First-principles data

r2SCAN+rVV10 predicts that polar orthorhombic (Pca21) HfO2 with Sn on 6.25% of the cation sites ((111) film at 0% biaxial strain, one quasi-random Hf30Sn2O64 cell) has an average bond length of Sn of 2.116 angstrom.